{"compound": "Rh3CuZn4", "space_group": "I4/mmm", "method": "r²SCAN", "formation energy [eV per atom]": -0.4}
{"compound": "Hf5Te4", "space_group": "I4/m, no. 87", "method": "r²SCAN", "B_0 [GPa]": 83}
{"compound": "Cr3Se8", "space_group": "R-3, no. 148", "method": "r2SCAN with spin-orbit coupling, self-consistent", "self-consistent r2SCAN magnetocrystalline anisotropy constant K [MJ/m³]": 0.641, "MAE per magnetic atom (r2SCAN, self-consistent) [meV]": 0.307}
{"compound": "Cd2SnGeP4", "space_group": "I-4, no. 82", "method": "DD-r2SCANH with spin-orbit coupling", "smallest vertical gap relative to the band gap E_g, both from DD-r2SCANH [eV]": 0.00}
{"compound": "In3CrO6", "space_group": "Ia-3", "system": "(111) surface", "method": "r²SCAN", "specific surface energy [J m-2]": 1.1}
{"compound": "MnPd4Al3", "space_group": "R-3m, no. 166", "method": "r²SCAN", "shear modulus G [GPa]": 52, "Young modulus [GPa]": 141}
{"compound": "K2SnAs2Se6", "space_group": "P-3, no. 147", "method": "r2SCAN+rVV10", "calculated density [g/cc]": 4.31, "formation energy ΔE_cp relative to the most competing phases [meV atom⁻¹]": -18, "cohesive energy [eV per atom]": 3.17}
{"compound": "Gd2Fe2Br", "space_group": "P6_3/mmc, no. 194", "method": "r²SCAN", "B_0 [GPa]": 64}
{"compound": "CsTa(PO4)2", "space_group": "P-3", "system": "(0001) surface", "method": "r2SCAN+rVV10", "specific surface energy [J m-2]": 0.3}
{"compound": "MAX-phase Ta2GaC", "method": "r²SCAN", "volume [Å3/atom]": 14}
{"compound": "L12 ZrIr3", "space_group": "Pm-3m", "system": "(221) surface", "method": "r²SCAN", "specific surface energy [J m-2]": 2.8}
{"compound": "BaZnOS", "space_group": "Cmcm, no. 63", "system": "gap: HSE06, wavelength: 589, thickness: 500", "method": "r2SCAN with independent particles and HSE06's gap, at 589 nm", "sub-direct-gap refractive index n(589 nm)": 2.21, "birefringence at 589 nm (if below the direct band gap)": 0.176}
{"compound": "Ba2OI2", "space_group": "Ibam, no. 72", "method": "HSE", "computed VBM–CBM gap [eV]": 4.1}
{"compound": "SrGe2", "space_group": "Pnma, no. 62", "method": "r²SCAN", "magnetic moment per atom [Bohr magnetons per atom]": 0.0}
{"compound": "B5H9", "space_group": "I4mm, no. 107", "method": "r²SCAN", "magnetic moment per atom [Bohr magnetons per atom]": 0.0}
{"compound": "LiCaN", "space_group": "Pnma, no. 62", "method": "r²SCAN", "calculated density [g/cc]": 2.39, "formation energy ΔE_cp relative to the most competing phases [meV atom⁻¹]": -37, "cohesive energy [eV per atom]": 3.59}